According to PBEsol+D3, wurtzite AlN in P63mc (+3% shear strain between [1-100] and [11-20]) has a calculated smallest direct gap of 4.160 eV. As measured, unstrained AlN (P63mc) has a band gap of 5.9 eV.